* orthorhombic bismuth oxysulfide [Pnnm, no. 58], (100) surface plane, 5.7 Å thick: DFT-LDA theoretical Eg 1.20 eV
* tetragonal CaSc4Ni5 [P4/mmm, no. 123], (110) surface plane, 9.0 Å thick: r2SCAN meta-GGA WF 3.33 eV